Simulation summary

Crystal  Case  Functional  Remark  Integrated spin density summed over all C sites [electrons]  Integrated spin density summed over all Si sites [electrons]
zinc blende SiC  missing C atom (VC), 3C structure, spin-1/2 center with net charge +1 and roughly Cs symmetry  PBEsol on HSE06 geometries  not a gapped ground state in this method  0.28  0.72